Computed values

Formula & Symmetry & Method & Remark & Result \\
\hline
NbMg$_{2}$O$_{3}$ & P$\bar{3}$m1 & rSCAN & - & atomic volume 9.6 Å3/atom \\
cesium hexafluorotantalate(V) & R$\bar{3}$m & DFT (r2SCAN) & doubtful & hole conductivity effective mass (directional harmonic mean) 4.443 m₀ \\